DFT results

zinc-blende GaP (F-43m), interstitial N by HSE06 -> nearest-neighbour N–P distance, charge state +1 1.70 Å, nearest-neighbour N–P distance, charge state 0 1.62 Å, nearest-neighbour N–P distance, charge state -1 1.62 Å